{"formula": "rhombohedral GaAlInScO6", "sg": "R3, rhombohedral", "xc": "rSCAN", "mixing energy relative to In2AlGaO6 and Sc2AlGaO6 in the R3 structure [meV/atom]": 5.940}